We ran MACE-MPA-0 (machine-learned potential) on Ni-site Pt in Nb3 Ni1 (space group Pm-3n) (sublattice concentration 1/8) and found that its substitutional energy is -1.3 eV.